Computed values

Q: What does DFT (r2SCAN) give for ZnThN2 (space group Pna2_1, no. 33)?
A: The energy of formation is -1.0 eV per atom.

Q: What does hybrid DFT (HSE06) give for K2As (space group P4_2/mnm, no. 136)?
A: The computed band gap is 1.0 eV.

Q: What does DFT (r2SCAN) give for KCaN (space group P4/nmm, no. 129)?
A: The net moment is 0.0 μB per atom.

Q: What does DFT (r2SCAN) give for PrFeCo4 (space group P-6m2, no. 187) (remark: 4f moments left out)?
A: The largest atomic moment is 2.91 μB, the magnetisation is 1.20 T, the size of the spin polarisation at Fermi level is 54 % and the lead of parallel spins over the best other order is 73 meV per magnetic atom.

Q: What does PBEsol+DMFT at 600 K, paramagnetic give for 4H-BaRuO3 (space group P63/mmc)?
A: The mass enhancement by DMFT is 1.9, the electronic heat capacity coefficient γ by DMFT, per formula unit is 21.1 mJ/(mol K²), the largest instantaneous local moment along one axis by DMFT is 1.73 μB, the paramagnet's largest lasting local moment along one axis by DMFT is 0.8 μB and the paramagnet's gap by DMFT is 0.0 eV.

Task: estimate the an optimally tuned hybrid result for (NH4)2B4O7·H2O (space group C2, no. 5).
Answer: computed band gap 7.6 eV

Q: What does DFT (r2SCAN) give for V3NiSb4 (space group Cmcm)?
A: The lead of the best altermagnetic order over the best other is 164.1 meV per magnetic atom, the mean altermagnetic splitting is 0.032 eV, the largest altermagnetic splitting is 0.43 eV and the spin polarisation of a current along its best direction is 8 %.

Task: estimate the r²SCAN+rVV10 result for Ba2Ca2Bi2O (space group I4/mmm, no. 139).
Answer: net moment 0.0 μB per atom

Q: What does r²SCAN+U give for Ca2CoWO6 (space group P21/c)?
A: The computed band gap is 2.9 eV.

Q: What does a learned potential, Reuss's bound at 300 K, on a structure that the potential relaxed and DFT didn't give for Cd3AsI3 (space group Pmm2, no. 25)?
A: The Reuss bulk modulus at 300 K by a learned potential is 18.9 GPa.

Q: What does r²SCAN+U give for RbFeSiO4 (space group Pna21)?
A: The computed least direct gap is 3.51 eV.

Task: estimate the DFT (r2SCAN) result for Na5Ag3F8 (space group R-3m).
Answer: volume 13 Å³ per atom

Q: What does G0W0 with the Wannier-Mott model (from r²SCAN) give for alpha-TiNBr (remark: with the Wannier-Mott model standing in for that equation)?
A: The computed optical gap by G0W0 and the Bethe-Salpeter equation is 1.46 eV.

Task: estimate the DFT (r2SCAN) result for KTaSe2 (space group P6_3/mmc, no. 194).
Answer: energy of formation -1.1 eV per atom

Q: What does DFT (r2SCAN) give for Ca2Ni3Cu (space group R-3m, no. 166)?
A: The volume is 15 Å³ per atom.

Q: What does DFT (r2SCAN) give for CuHfNS (space group P4/nmm)?
A: The energy of formation is -1.1 eV per atom.